When a free-standing (111) slab, 3.08 nm thick, of Rh (#225) (14-atomic-layer slab, ordered O adsorption on the top side at 8 × 10¹⁴ atoms/cm², conduction along [10-1] at 300 K, site-projected within atomic spheres) is calculated with r2SCAN, the surface-state fraction G_SS/G of the ballistic conductance (states over 75% localised within 5 Å of the surface) is 0.0 %.